Calculated properties

When the tetragonal As1 La1 Ni1 Rh1 Sn1(100) surface (space group P4/nmm) (film 6.4 angstroms in thickness) is calculated with DFT-LDA, the calculated bandgap is 0.00 eV.
When the (11-20) surface of BeZnS2 (space group Cm) (7.2 Å film) is calculated with DFT (PBEsol), the specific surface energy is 0.53 J/m^2.
We ran rev-vdW-DF2 on LiHSe (space group Cc) and found that its calculated largest Eg near the Fermi energy is 2.644 eV and its calculated HOMO-LUMO energy gap ΔEHL is 2.644 eV.
When a neutral Ni antisite on the Zr site (Ni(Zr)) (11-fold site) in triclinic As4 Ni2 Pd2 Ti1 Zr2 (space group P1) (supercell of 33 atoms) is calculated with r2SCAN meta-GGA, the calculated HOMO-LUMO energy gap ΔEHL is 0.000 eV.
When orthorhombic Co1 Cu1 Fe1 Ge2 (space group Pmma) is calculated with r²SCAN+rVV10, the ΔHf is 0.02 eV/atom.
When Ag at the Zn position (Ag(Zn)) in rhombohedral Ni1 Pd2 Sc4 Zn1 (space group R-3m) (on 1 of 4 sublattice sites) is calculated with r2SCAN meta-GGA, the N(E) within ~0.4 eV of EF is 0.670 states/eV per atom.
When the monoclinic Al2 As5 Ga1 In2(100) surface (space group C2) (film 4.6 angstroms in thickness) is calculated with DFT (PBEsol), the work function is 4.78 eV.
We ran r²SCAN+rVV10 on the neutral Te self-interstitial (Te(i)) in monoclinic Mo2 S3 Te1 (space group P2/m) (24-atom simulation cell, with respect to the elemental phases) (remark: doubtful: it includes the strain energy of another functional's geometry) and found that its formation energy is 2.58 eV.
When a neutral Nb antisite on the Sr site (Nb(Sr)) in tetragonal Nb1 O6 Sr2 Ta1 (space group P4/mmm) (supercell of 40 atoms) is calculated with DFT (PBEsol), the N(E) within ~0.4 eV of EF is 0.239 states/eV per atom.
When a neutral La antisite on the Ni site (La(Ni)) (site 1 of 5) in orthorhombic La1 Ni10 Sc1 (space group Pmmm) (supercell of 24 atoms) is calculated with r²SCAN+rVV10, the N(E) within ~0.4 eV of EF is 0.857 states/eV per atom, the DOS spin polarization near EF is -35.28 %, the net spin magnetic moment per cell is 4.668 μB and the largest on-site spin moment is 0.478 μB.
We ran rev-vdW-DF2 on the (101) surface of Pt5Al (space group P4/mmm) (10.8 Å film) and found that its N(E) within ~0.2 eV of EF is 0.952 states/eV per atom.
When a free-standing 2D crystal of monoclinic Ga3 In1 Se4 (space group P2/m) (thickness 1 layer) is calculated with r²SCAN+D3(BJ) (remark: doubtful), the electron affinity (EA) is 3.88 eV.